DFT results

Within rev-vdW-DF2 with HSE06 band edges, Mn on In's site in wurtzite InN [P63mc] (with the pure elements as reservoirs) (remark: an unsure finite-size correction; not checked against measurements) is found to have a defect formation energy E^f for a mid-gap Fermi level of -1.57 eV and a preferred defect charge q with the electron chemical potential at mid-gap of 2 e. Within GGA-PBEsol, the band of the O-H stretch of weakly hydrogen-bonded OH bonded to In and Zn (one mode per cell) at the reacting site after the step O-H* + O-SiH2(NEt2)* → (O)2SiH2* + HNEt2 (earlier: SiH2(NEt2)2 binds at O-H and loses NEt2 as HNEt2) on a-InGaZnO4 surface at a coverage of 6.9 OH/nm² (1.2 nm² cell) (remark: such values missed their lab check in r2SCAN+rVV10; one small patch, and a learned potential made the glass; the product may have lower forms) is found to have a harmonic vibrational frequency of 3509 cm-1. Within GGA-PBEsol, perovskite NaTaO3 ((001) film at +2% biaxial strain, space group Cm, pseudocubic axes a ≤ b) (remark: not checked against measurements) is found to have a mean polar off-centring of tantalum along the a axis of 0.077 Å, a mean Ta polar displacement ⟨ub⟩ of 0.043 Å and a mean Ta polar displacement ⟨uc⟩ of 0.000 Å. The reaction O-H* + O-Sn(NMe2)3* → (O)2Sn(NMe2)2* + HNMe2 (later ligand exchange; following O-H* + Sn(NMe2)4 → O-Sn(NMe2)3* + HNMe2; the grafted Sn is bonded to two O of the surface) on hydroxylated monoclinic HfO2(-111), with 2.3 terminal OH and 2.3 bridging OH per nm² (1.31 nm² cell) was studied in r²SCAN+rVV10 (remark: not checked against measurements), where its energy change of reaction to the separated products at the most favorable site identified equals 1.68 eV and its energy of reaction to the adsorbed products (desorption not included) equals 0.73 eV. vacancy-compensated Gd-doped Pca2₁ HfO2, Gd on 6.25% of cation sites and vacancies on 1.56% of O sites ((001) film at -1% biaxial strain, one quasi-random Hf30Gd2O63 cell, uniform polarization reversal through the tetragonal structure) was studied in LDA (remark: the same calculation in r2SCAN+rVV10 missed its lab check; the tetragonal structure is distorted; real films switch at far lower fields), where its intrinsic coercive field from max. dE/dP along the path, forward switching equals 18.1 MV/cm and its Ec,int from the path's maximum slope, backward direction equals 9.6 MV/cm. Within optB88-vdW//rev-vdW-DF2, the SiH2I2* → SiH2I* + I* reaction on CO-precovered (6.2 CO/nm²) RuSi(110) of CsCl type with Ru/Si termination (0.97 nm² cell) (remark: the same calculation in rev-vdW-DF2 missed its lab check on clean surfaces' barriers; the saddle has no imaginary mode on a rigid slab) is found to have a transition-state energy relative to the separately adsorbed products of 2.21 eV and a transition-state energy referenced to the vapor-phase reactant of 0.27 eV. Within DD-r²SCAN, a manganese-on-tin substitution in cassiterite (SnO2) (net spin 3 μB at charge 0 and 4 μB at charge -1) (remark: such values missed their lab check) is found to have a photon energy of vertical emission on electron capture at charge 0, if radiative of 0.11 eV, a vertical defect-to-conduction-band transition energy, initial charge -1 of 2.42 eV, a vertical photoluminescence energy for hole capture at charge -1 of 1.57 eV and a vertical excitation energy from the VBM to the defect level, initial charge state 0 of 3.88 eV. perovskite SrTiO3 with 4 Ba for Sr in 8 formula units (one quasi-random cell, (111) film at 0% biaxial strain, space group Cc, pseudocubic axes a ≤ b ≤ c) was studied in r²SCAN+rVV10 (remark: this method missed its lab check; for one orientation of the dopants; the cell is polar, so this may be a frozen ferroelectric's response; r2SCAN+rVV10 missed a lab check of how strain shifts anatase's soft mode; omits the quantum motion that keeps real SrTiO3 non-polar), where its a-axis soft-mode frequency equals 101 cm-1, its frequency of the soft mode polarized along b equals 140 cm-1, its soft-mode frequency ωs in the c direction equals 140 cm-1, its fractional soft-mode contribution to ε_ion along a equals 0.23, its b-axis soft-mode contribution normalized to the b-axis ionic dielectric constant equals 0.11 and its relative contribution of the soft mode to the lattice dielectric constant along c equals 0.11.